DFT results

Q: What does DFT-r2SCAN give for CaCd2As2 in P-3m1?
A: The average LO phonon energy is 26 meV.

Q: What does r2SCAN+rVV10 and r2SCAN give for CuC₂N₃ in Cmcm?
A: The average LO phonon energy is 31 meV.

Task: estimate the DFT-r2SCAN result for SnB₂O₃F₂ in P31m.
Answer: average LO phonon energy 57 meV

Q: What does r2SCAN+rVV10 and r2SCAN give for BaP3 in P21/c?
A: The average LO phonon energy is 19 meV.

Task: estimate the r2SCAN+rVV10 and r2SCAN result for TlErTe₂ in R3̄m.
Answer: average LO phonon energy 16 meV

Task: estimate the r2SCAN+rVV10 and r2SCAN result for CaAu₂F₁₂ in C2.
Answer: average LO phonon energy 41 meV

Task: estimate the DFT-r2SCAN result for Ca₂ZnAs₂ in Cmc2₁.
Answer: average LO phonon energy 29 meV

Task: estimate the DFT-r2SCAN result for Bi2InO4F in C2/m.
Answer: average LO phonon energy 52 meV

Q: What does DFT-r2SCAN give for CuGeON in Pmc2₁?
A: The average LO phonon energy is 61 meV.

Task: estimate the DFT-r2SCAN result for KScO₂ in R3̄m.
Answer: average LO phonon energy 71 meV

Q: What does DFT-r2SCAN give for CdZn₃Se₄ in P4̄3m?
A: The average LO phonon energy is 29 meV.

Q: What does DFT-r2SCAN give for CdBeS2 in Pmc21?
A: The average LO phonon energy is 45 meV.

Task: estimate the DFT-r2SCAN result for Cu2O in I41/amd.
Answer: average LO phonon energy 32 meV

Task: estimate the r2SCAN+rVV10 and r2SCAN result for K₂GeAs₂ in Ibam.
Answer: average LO phonon energy 20 meV

Task: estimate the r2SCAN+rVV10 and r2SCAN result for Cd2SeS in P3m1.
Answer: average LO phonon energy 31 meV

Q: What does DFT-r2SCAN give for KLi₂As in Pmmn?
A: The average LO phonon energy is 22 meV.

Q: What does DFT-r2SCAN give for PtGeS in Pca21?
A: The average LO phonon energy is 30 meV.

Task: estimate the r2SCAN+rVV10 and r2SCAN result for Mg₅Te₄S in I4̄m2.
Answer: average LO phonon energy 39 meV

Q: What does DFT-r2SCAN give for scheelite-type LiScF₄?
A: The average LO phonon energy is 66 meV.

Q: What does DFT-r2SCAN give for trirutile-type Al₂TeO₆?
A: The average LO phonon energy is 94 meV.

Task: estimate the DFT-r2SCAN result for Be2Sn2As3P in C2.
Answer: average LO phonon energy 33 meV

Task: estimate the r2SCAN+rVV10 and r2SCAN result for BaLaCuSe₃ in Cmcm.
Answer: average LO phonon energy 21 meV

Task: estimate the DFT-r2SCAN result for ZnGeO₃ in C2/c.
Answer: average LO phonon energy 60 meV

Task: estimate the r2SCAN+rVV10 and r2SCAN result for Sr2ZnSb2 in Cmc21.
Answer: average LO phonon energy 20 meV

Task: estimate the DFT-r2SCAN result for TiRhAs in F4̄3m.
Answer: average LO phonon energy 38 meV

Task: estimate the DFT-r2SCAN result for GaAlS₃ in Cc.
Answer: average LO phonon energy 38 meV

Q: What does DFT-r2SCAN give for AgZnGaS3 in Cm?
A: The average LO phonon energy is 39 meV.

Q: What does DFT-r2SCAN give for NaTmS₂ in R3̄m?
A: The average LO phonon energy is 38 meV.

Task: estimate the DFT-r2SCAN result for LiMgAl₃H₁₂ in P2₁/c.
Answer: average LO phonon energy 93 meV

Task: estimate the DFT-r2SCAN result for Cu2BeSnS4 in I-42m.
Answer: average LO phonon energy 42 meV

Task: estimate the DFT-r2SCAN result for LaMg2NbN4 in Pmn21.
Answer: average LO phonon energy 68 meV

Task: estimate the DFT-r2SCAN result for AuAsOS in P2₁.
Answer: average LO phonon energy 47 meV